CaCdVO₄ (Cm) by DFT-r2SCAN => mean distance between the calcium site and the 5 closest atoms 2.256 angstrom
Ca₂N₂Cl (C2/c) by DFT-PBEsol => mean distance between the calcium site and the 5 closest atoms 2.450 angstrom
Ca₂BiNbO₆ (C2/m) by DFT-HSE06 => mean distance between the calcium site and the 5 closest atoms 2.388 angstrom
Ca₂SrWO₆ (C2/m) by DFT-r2SCAN => mean distance between the calcium site and the 5 closest atoms 2.364 angstrom